Calculated properties

Calculations on In on Si's site next to a vacancy of Si in diamond cubic Si [Fd-3m] (in its lowest form at each charge) with HSE (remark: the spin is unsure) yield a minimum principal component of the elastic dipole tensor, charge state -1, Fermi level at the valence band maximum (positive for expansion) of -18.9 eV, an elastic dipole P_mid (intermediate eigenvalue, positive for outward expansion of the crystal), charge -1, EF = VBM of -1.5 eV and a P_max(q = -1, EF = E_VBM), largest eigenvalue of the elastic dipole tensor (positive = expansion) of -1.5 eV.

With PBEsol on r2SCAN+rVV10 geometries, we obtain for a free-standing (001) film of 2 cation layers cut from polar orthorhombic (Pca21) Hf0.5Zr0.5O2 (polar axis c, Hf and Zr in alternate planes, bare, faces named by its polarization as cut) (remark: not checked against measurements; the film left that phase as it relaxed, and what it became depends on the search) a slab energy in excess of the bulk crystal divided by the total area of both surfaces of 1.321 J m⁻², a relative energy with the bulk monoclinic (P21/c) phase set to zero of 1146.3 meV per cation and a vacuum level offset ΔE_vac (positive polar face minus negative polar face) of 0.00 eV.

Calculations on the reaction N-H* + SiH(NMe2)3 → N-SiH(NMe2)2* + HNMe2 (SiH(NMe2)3 = tris(dimethylamino)silane) on amorphous Si3N4 with 4.3 NH2 and 4.3 NH per nm² (1.16 nm² cell) with optB88-vdW//r2SCAN+rVV10 (remark: r2SCAN+rVV10 missed its lab check on barriers; its edge-sharing tetrahedra may be unusually reactive; one patch of a glass that a learned potential made; the slab has a lower form) yield an apparent activation energy relative to the separated reactants of 0.30 eV.

Calculations on a 5-atom Ag cluster on Ru(0001), with a full layer of H in fcc hollows (lowest heaped or upright form) with r2SCAN+rVV10 yield a shortest Ag-Ag bond length in the cluster of 2.67 Å, a closest contact with a surface H atom of 2.04 Å, a Bader net charge on the supported cluster (positive = electron-deficient) of 0.69 e, a net spin magnetisation of the cluster by Hirshfeld partitioning of 0.0 μB and an adhesion energy from a single-point free-cluster reference at the supported geometry (positive if bound) of 5.68 eV.

Calculations on CH2NH2 adsorbed on the Ni/Si-terminated NiSi(111) surface with RPBE//rev-vdW-DF2 (remark: the same calculation in rev-vdW-DF2 missed its lab check) yield a formation energy relative to CH4(g), NH3(g) and H2(g) of 0.72 eV.

With a collision-limit estimate on ωB97M-V//PBE0-D3(BJ), we obtain for the gas-phase reaction TiF(OMe)3 → Ti(OMe)3 + F (remark: not checked against measurements) a log10 of an upper bound on the high-pressure rate constant in s⁻¹ at 200 °C of -41.8, a log10 of an upper bound on the high-pressure rate constant in s⁻¹ at 300 °C of -31.2 and a log10 of an upper bound on the high-pressure rate constant in s⁻¹ at 400 °C of -23.7.

Calculations on TiF4* + H* → TiF3* + HF* on the Si-terminated C49-TiSi2(021) surface (lattice parameters a < c < b) with optB88-vdW//rev-vdW-DF2 (remark: the same calculation in rev-vdW-DF2 missed its lab check; only an estimate, as no saddle converged) yield an activation barrier with respect to the separately adsorbed reactants of 1.86 eV.

With PBE0-D3(BJ)//ωB97X-D3(BJ), we obtain for the gas-phase dissociative electron attachment e⁻ + CuH(dmap) → Cu(dmap)⁻ + H (dmap: 1-dimethylamino-2-propoxo) (remark: not checked against measurements) a 0 K thermochemical threshold energy of 1.86 eV.

Calculations on a full inhibitor layer of tris(dimethylamino)(methyl)silane (bound by SiMe(NMe2)3 + H* → SiC5H15N2* + C2H7N) on amorphous HfO2 with 6.7 OH per nm² (1.19 nm² cell, 1.7 molecules per nm²) with optB88-vdW//r2SCAN+rVV10 (remark: r2SCAN+rVV10 missed its lab check on layers' densities and losses; one patch of a glass that a learned potential made; this layer may not form) yield an average ΔE of reaction per molecule of -1.53 eV and a reaction energy of re-inserting the least stable molecule into the layer of -1.59 eV.

With r2SCAN+rVV10//rev-vdW-DF2, we obtain for the reaction Ti(N(CH3)2)2(NH3)Cl* → Ti(N(CH3)2)2(NH3)* + Cl* on N/Ti-terminated TiN(100) (remark: the same calculation in rev-vdW-DF2 missed its lab check) a barrier height from the adsorbed reactant to the transition state of 0.84 eV.

With HSE06 on r2SCAN geometries, we obtain for an O atom (bonded to 2 In, 1 Ga and 1 Zn at 1.84 to 2.35 Å) in amorphous In-Ga-Zn oxide (In:Ga:Zn = 2:2:1) (defect-free, quenched sample 4) (remark: such values missed their lab check; a learned potential made the glass) a ¹⁷O NMR quadrupolar coupling parameter C_Q of -1.53 MHz.

With RPBE//rev-vdW-DF2, we obtain for MoOI(ads) → MoO(ads) + I(ads) on the Mo(321) surface (remark: this method puts whole depositions too far uphill) a surface reaction energy ΔE, each adsorbate in its own cell of -0.08 eV.